compound  case  method  remark  d(N–H)_max in the molecule [Å]  pore dilation (average lateral displacement of the closest sheet atoms away from the guest species) [Å]  maximum displacement magnitude u_max among sheet atoms [Å]  strain energy of the sheet [eV]  total spin magnetic moment [Bohr magnetons]  largest antiparallel local magnetic moment (magnitude, within the PAW sphere) [Bohr magnetons]
single NH3 molecule on freestanding single-layer 1H-MoS2 with a V_MoS6 vacancy complex (one Mo and all six neighbouring S removed)  translocation transition state  r2SCAN+rVV10  the gas bonds to the opening on its way, and may stay there; the molecule can also react with the sheet  1.071  0.03  0.12  0.12  0.00  0.74